r2SCAN predicts that GaAl$_4$P$_2$As$_3$ (#119) (uniaxial strain ε = -0.75% along [110]) has a static relative permittivity of 10. PBEsol predicts that Ba$_3$Sn$_2$O$_7$ (#65) ((001)-plane biaxial strain: +1%) has a static relative permittivity of 29. r2SCAN+D3(BJ) predicts that Li$_2$LaAlO$_4$ (#121) ((110)-plane biaxial strain: +0.8%) has a static relative permittivity of 13. N12 gives LiTlS (#156) a static relative permittivity of 15. PBEsol gives Ca$_3$BeN$_2$O (#123) a static relative permittivity of 16. PBEsol gives Cs$_2$SCl$_6$ (#225) a static relative permittivity of 8. PBEsol gives Ba$_2$SeH$_2$ (#164) (at 2 GPa) a static relative permittivity of 10. r2SCAN gives BaHSBr (P63mc) (on the lattice of BaHSI) a static relative permittivity of 8. r2SCAN predicts that Be$_2$Zn$_3$S$_4$Se (#119) (+3.6% [100]/[001] shear strain) has a static relative permittivity of 8. r2SCAN predicts that CaB$_2$HfO$_6$ (#167) (under biaxial strain of -3.6% in the (0001) plane, other dimensions fixed) has a static relative permittivity of 14. PBEsol predicts that CsLuTeSe (R3m) has a static relative permittivity of 13. PBEsol gives aluminum nitride (#160) a static relative permittivity of 9. When AlN (P63mc) is measured, the static permittivity is 8.8 (298 K). r2SCAN predicts that CaN6 (Fddd) has a static relative permittivity of 7. PBEsol+D3(BJ) predicts that ordered Mg$_{0.5}$Cd$_{0.5}$O (#160) (remark: doubtful) has a static relative permittivity of 8. GAM gives TlPN$_2$ (#227) (remark: doubtful) a static relative permittivity of 35. r2SCAN+D3(BJ) gives Cs$_2$La$_2$SSe$_3$ (#156) ((0001)-plane biaxial strain: +1.5%) a static relative permittivity of 12. PBEsol predicts that TaIrSi (#216) has a static relative permittivity of 25. PBEsol gives Pb$_2$CaS$_3$ (#164) (remark: doubtful) a static relative permittivity of 42. r2SCAN predicts that CsAuZnSe$_2$ (#67) has a static relative permittivity of 10. PBEsol predicts that ordered AlP$_{0.25}$As$_{0.75}$ (#38) (remark: doubtful) has a static relative permittivity of 11. PBEsol predicts that MgGa$_2$GeO$_6$ (#146) has a static relative permittivity of 13. PBEsol predicts that Li$_2$AlIrO$_4$ (#10) (under biaxial strain of +2% in the (100) plane, other dimensions fixed) has a static relative permittivity of 26. PBEsol gives Li$_4$Ag$_4$Se$_3$S (#8) (remark: doubtful) a static relative permittivity of 12. SOGGA predicts that Cs1 Ir1 S2 (R-3m, #166) has a static relative permittivity of 13.